rhombohedral Al₇Sb₅As₂ in R3m, +2% biaxial (0001) strain at constant perpendicular cell length
functional: HSE06 hybrid DFT
calculated direct gap E_g,dir: 1.015 eV

Sb3Ga2P2As3 in Cm
functional: HSE06 hybrid DFT
calculated bandgap: 0.00 eV

monoclinic TaNb₂Co₂Al₇ in Cm, ε_[010] = -0.75%, uniaxial
functional: r2SCAN meta-GGA
calculated bandgap: 0.00 eV

rhombohedral double perovskite Ba₂BiTaO₆
functional: r2SCAN meta-GGA
energy per atom referenced to the Pmm2 structure: -132.6 meV/atom

trigonal Na₂Nb₂Se₃Te in P3m1
functional: DFT (PBEsol)
Debye temperature Θ_D from the average sound velocity: 309.2 K

monoclinic SnGeSSe in Pm
functional: r2SCAN+rVV10
distance from selenium to the closest atom in its first coordination shell: 2.563 Å
longest Se bond length in the first coordination shell: 3.421 Å

Ti5Mo4Co in P4/mmm
functional: r2SCAN meta-GGA
heat of formation: -0.10 eV atom⁻¹

tetragonal Al₄SnGeTe₂ in I4̄, ε_[110] = -2.4%, uniaxial
functional: HSE06 hybrid DFT
calculated direct gap E_g,dir: 1.383 eV
ΔE vs. the undeformed cell: 4.205 meV/atom
applied uniaxial stress (σ > 0 for tension): -2.004 GPa

Hf2ZrFe4Ge4 in Immm
functional: r2SCAN meta-GGA
magnetization M: 0.79 μ_B/atom

tetragonal Sr₄CuAuAs₂ in I4mm
functional: r2SCAN meta-GGA
heat of formation: -0.84 eV atom⁻¹

trigonal In₃AlSb₃P in P3m1
functional: r2SCAN+D3(BJ)
calculated bandgap: 0.00 eV

BiSb3Te6 in C2
functional: DFT (PBEsol)
remark: doubtful: a label or description may not fit the structure that was computed
density of states N(E) averaged over approximately E_F ± 0.4 eV: 0.587 states/eV per atom

monoclinic Rh₈AgAu in P2/m
functional: DFT (PBEsol)
average volume per atom: 14.1 A^3/atom

C3H20N4S10 in Fmm2, at 1.5 GPa
functional: r2SCAN+rVV10
calculated bandgap: 1.74 eV

PbMn2F6 in P-31m, spins alternating (0001) planes
functional: SCAN+rVV10
magnetization M: 0.00 μ_B/atom

L12 Pt₃Ag in Pm3̄m, ε_[111] = +2.25%, uniaxial
functional: WC
density of states N(E) averaged over approximately E_F ± 0.2 eV: 0.954 states/eV per atom
average v_F: 4.035 10⁵ m/s

CoAgCu6 in P2/m
functional: SevenNet-l3i5 (machine-learned potential)
remark: without LO-TO splitting
top zone-centre optical mode: 266 cm-1

LiLaAu2Zn2 in C2/m
functional: SevenNet-l3i5 (machine-learned potential)
remark: without LO-TO splitting
top zone-centre optical mode: 222 cm-1

trigonal TlGaSTe in P3m1
functional: r2SCAN+D3(BJ)
density: 6.231 g/cm^3
average nearest-neighbor distance: 2.603 Å
unit cell dimension a: 4.001 Å
cell parameter along the c axis: 16.68 Å
⟨d_NN⟩ (Tl site, 4-fold coordination): 2.699 Å

rhombohedral Hg₃SnZnTe₅ in R3m
functional: PET-OMat-S (machine-learned potential)
heat of formation: -0.10 eV atom⁻¹

monoclinic C₃₂H₁₆O₆ in P2₁/c, under 1 GPa
functional: r2SCAN+D3(BJ)
lowest zone-center optical phonon frequency (negative if imaginary): 14.07 cm-1

C20H17ClN2O4 in P1, at 1.5 GPa
functional: rVV10
remark: doubtful
harmonic average of the effective mass of holes over crystal directions: 2.823 m0

CdSiP2 in I-42d, -0.8% uniaxial strain along [110]
functional: mTASK
effective mass of electrons: 0.34 m0

monoclinic ordered Y₂Se₀.₅Te₂.₅ in C2/m
functional: DFT (PBEsol)
average volume per atom: 32.1 A^3/atom